Calculated properties

When Ta2Ru5B2As (P4/mbm, tetragonal) is calculated with r²SCAN, the Bader volume averaged over Ta sites is 12.9 Å^3, the Bader volume averaged over Ru sites is 14.7 Å^3, the Bader volume averaged over B sites is 7.2 Å^3 and the Bader volume averaged over As sites is 13.5 Å^3. When PdRh2Te6 (C2/m, monoclinic) is calculated with r²SCAN+rVV10, the Bader volume averaged over Pd sites is 18.3 Å^3, the Bader volume averaged over Rh sites is 18.1 Å^3 and the Bader volume averaged over Te sites is 27.5 Å^3. We ran r²SCAN on Ca4BiO(PO4)3 (P21/m) and found that its Bader volume averaged over Ca sites is 11.9 Å^3, its Bader volume averaged over Bi sites is 18.1 Å^3, its Bader volume averaged over P sites is 2.8 Å^3 and its Bader volume averaged over O sites is 14.9 Å^3. We ran r²SCAN on SrCa7Mg5 (Imm2) and found that its Bader volume averaged over Sr sites is 29.1 Å^3, its Bader volume averaged over Ca sites is 23.5 Å^3 and its Bader volume averaged over Mg sites is 53.4 Å^3.